Calculated properties

When Ti10PdPt [No. 12] is calculated with PET-OMAD-S (machine-learned potential), the shear modulus (Hill average) is 23.35 GPa, the Young's modulus (Hill average) is 65.69 GPa, the highest zone-centre vibration of the computed cell is 271.2 cm⁻¹, the Poisson's ratio (Hill average) is 0.407, the longitudinal speed of sound in a polycrystal is 4.684 km/s and the transverse speed of sound in a polycrystal is 1.856 km/s. We ran PET-MAD-S 1.6 (machine-learned potential) on V2W3Sn [No. 65] and found that its bulk modulus is 215 GPa. We ran r2SCAN+SOC on the YbCu2Si2(100) surface [No. 139] (film 5.9 angstroms in thickness) (remark: doubtful: it includes the strain energy of another functional's geometry) and found that its surface energy is 1.66 J/m2. When a 2D sheet of InSbSTe2 [No. 6] (2-layer slab) is calculated with rVV10 (remark: doubtful), the electron affinity is 5.42 eV.